Simulation summary

- Ga2V6C, slab model of the (101) surface, roughly 9 angstroms thick, using the ordered phase's crystallographic axes: GAM (remark: doubtful: the average over energy may be far from the value at the Fermi level itself, and can even change the other way) density of states within about 0.2 eV of the Fermi energy 0.849 states/eV per atom
- AlFeRuTa in F-43m, neutral iron-on-tantalum antisite defect, supercell of 32 atoms: DFT (PBEsol) net spin magnetisation per cell 3.075 Bohr magnetons, maximum local spin moment 2.658 Bohr magnetons